orthorhombic ordered In<sub>0.875</sub>Al<sub>0.125</sub>P [Pmm2, No. 25] / PET-MAD-S 1.6 (machine-learned potential) (remark: without LO-TO splitting) / highest phonon wavenumber at q = 0 (without LO–TO splitting) 413 1/cm
tetragonal FeRu<sub>2</sub>Ti<sub>3</sub> [P4/mmm, No. 123] / MACE-MPA-0 (machine-learned potential) (remark: without LO-TO splitting) / highest phonon wavenumber at q = 0 (without LO–TO splitting) 313 1/cm
tetragonal Al<sub>2</sub>TlZr [P4/mmm, No. 123] / PBEsol (remark: without LO-TO splitting) / highest phonon wavenumber at q = 0 (without LO–TO splitting) 275 1/cm
trigonal As<sub>2</sub>AuCdLa [P3m1, No. 156] / vdW-DF2 (remark: without LO-TO splitting) / highest phonon wavenumber at q = 0 (without LO–TO splitting) 146 1/cm
Zr2V4TaMoGe4 [I4mm] / r²SCAN (remark: without LO-TO splitting) / highest phonon wavenumber at q = 0 (without LO–TO splitting) 324 1/cm
BiAsTe3 [P21/m] / PET-OMat-S (machine-learned potential) (remark: without LO-TO splitting) / highest phonon wavenumber at q = 0 (without LO–TO splitting) 185 1/cm
rock-salt YTe [Fm-3m] / LDA (remark: without LO-TO splitting) / highest phonon wavenumber at q = 0 (without LO–TO splitting) 185 1/cm
rhombohedral Cl<sub>6</sub>CsV [R-3m, No. 166] / SevenNet-0 (machine-learned potential) (remark: without LO-TO splitting) / highest phonon wavenumber at q = 0 (without LO–TO splitting) 324 1/cm
tetragonal BiFeO<sub>6</sub>Ti<sub>2</sub> [I4mm, No. 107] / PET-OMat-S (machine-learned potential) (remark: without LO-TO splitting) / highest phonon wavenumber at q = 0 (without LO–TO splitting) 937 1/cm
Be2Ag4SiGeS8 [Amm2] / PET-MAD-S 1.6 (machine-learned potential) (remark: without LO-TO splitting) / highest phonon wavenumber at q = 0 (without LO–TO splitting) 582 1/cm
tetragonal GaIrTaTc [P4<sub>2</sub>/mmc, No. 131] / PET-OMAD-S (machine-learned potential) (remark: without LO-TO splitting) / highest phonon wavenumber at q = 0 (without LO–TO splitting) 239 1/cm
orthorhombic CoNi<sub>5</sub> [Amm2, No. 38] / EAM (force field) (remark: without LO-TO splitting) / highest phonon wavenumber at q = 0 (without LO–TO splitting) 311 1/cm
tetragonal LuNiSi [I4<sub>1</sub>md, No. 109] / HSE06 (remark: without LO-TO splitting) / highest phonon wavenumber at q = 0 (without LO–TO splitting) 391 1/cm
Ta2Si5C7 [R3m] / PET-OMat-S (machine-learned potential) (remark: without LO-TO splitting) / highest phonon wavenumber at q = 0 (without LO–TO splitting) 836 1/cm
tetragonal MgO<sub>5</sub>Sr<sub>4</sub> [I4/mmm, No. 139] / MACE-MPA-0 (machine-learned potential) (remark: without LO-TO splitting) / highest phonon wavenumber at q = 0 (without LO–TO splitting) 592 1/cm
tetragonal AuIrTi<sub>4</sub> [P4/mmm, No. 123] / SevenNet-0 (machine-learned potential) (remark: without LO-TO splitting) / highest phonon wavenumber at q = 0 (without LO–TO splitting) 257 1/cm
trigonal Al<sub>5</sub>GaNP<sub>5</sub> [P3m1, No. 156] / GFN1-xTB (tight binding) (remark: without LO-TO splitting) / highest phonon wavenumber at q = 0 (without LO–TO splitting) 445 1/cm
NiCu2Sn4 [R-3m] / MACE-MPA-0 (machine-learned potential) (remark: without LO-TO splitting) / highest phonon wavenumber at q = 0 (without LO–TO splitting) 189 1/cm
orthorhombic GaGe<sub>2</sub>Ni<sub>8</sub> [Immm, No. 71] / PET-OMat-S (machine-learned potential) (remark: without LO-TO splitting) / highest phonon wavenumber at q = 0 (without LO–TO splitting) 285 1/cm
trigonal CdHg<sub>5</sub>S<sub>3</sub>Se<sub>3</sub> [P3m1, No. 156] / PET-OMat-S (machine-learned potential) (remark: without LO-TO splitting) / highest phonon wavenumber at q = 0 (without LO–TO splitting) 262 1/cm
cubic BiBr<sub>6</sub>InRb<sub>2</sub> [Fm-3m, No. 225] / WC (remark: without LO-TO splitting) / highest phonon wavenumber at q = 0 (without LO–TO splitting) 151 1/cm
tetragonal CrTi<sub>7</sub> [I4/mmm, No. 139] / MACE-MPA-0 (machine-learned potential) (remark: without LO-TO splitting) / highest phonon wavenumber at q = 0 (without LO–TO splitting) 203 1/cm
trigonal ordered Cd<sub>0.5</sub>Zn<sub>0.5</sub>Se [P3m1, No. 156] / PET-OMat-S+D3(BJ) (machine-learned potential) (remark: without LO-TO splitting) / highest phonon wavenumber at q = 0 (without LO–TO splitting) 210 1/cm
ZrNbSi2Bi2 [P4mm] / PET-OMAD-S (machine-learned potential) (remark: without LO-TO splitting) / highest phonon wavenumber at q = 0 (without LO–TO splitting) 333 1/cm